First-principles data

When rutile RuO2 (external pressure of 4.5 GPa) is calculated with DFT-PBEsol, the density of states within about 0.2 eV of the Fermi level is 0.555 states/eV per atom. We ran PBE+D3(BJ) on trigonal NbPtS4 [P-3m1] and found that its density of states within about 0.2 eV of the Fermi level is 0.388 states/eV per atom. We ran DFT-r2SCAN on orthorhombic HfVW2Si4 [Pmm2] and found that its density of states within about 0.2 eV of the Fermi level is 0.509 states/eV per atom. When trigonal HfZrCN [P3m1] (uniaxially strained by +1.2% along [1-100]) is calculated with optB88-vdW, the density of states within about 0.2 eV of the Fermi level is 0.315 states/eV per atom, the mean Fermi velocity is 5.110 10⁵ m/s, the energy relative to the unstrained cell is 2.183 meV/atom and the uniaxial stress, positive in tension is 4.792 GPa. We ran DFT-r2SCAN on rutile WO2 [P4_2/mnm] and found that its density of states within about 0.2 eV of the Fermi level is 0.244 states/eV per atom. We ran vdW-DF-cx on triclinic CuC2N2S2 [P-1] ((010)-plane biaxial strain: +1%) and found that its density of states within about 0.2 eV of the Fermi level is 0.292 states/eV per atom, its energy relative to the unstrained cell is 0.170 meV/atom and its mean in-plane stress, positive in tension is 0.232 GPa. When tetragonal GeInSbS4 [I-4m2] is calculated with DFT-r2SCAN, the density of states within about 0.2 eV of the Fermi level is 0.112 states/eV per atom. We ran r2SCAN+rVV10 on tetragonal FeRu [P4/mmm] (uniaxially strained by +1% along [100]) (remark: doubtful) and found that its density of states within about 0.2 eV of the Fermi level is 1.292 states/eV per atom, its mean Fermi velocity is 4.562 10⁵ m/s, its energy relative to the unstrained cell is 1.681 meV/atom and its uniaxial stress, positive in tension is 4.728 GPa.